Calculated properties

| Crystal | Case | Functional | Remark | Energy change on moving the solute from its most stable bulk Cu site to the most stable segregation site (negative if bound) [eV] |
|---|---|---|---|---|
| silver-containing Σ = 3 (111)[1-10] symmetrical tilt (coherent twin) boundary in face-centred cubic Cu | solute coverage 1.51 atoms/nm² | r²SCAN | this method missed its lab check; the solute's site lies off the boundary plane | 0.00 |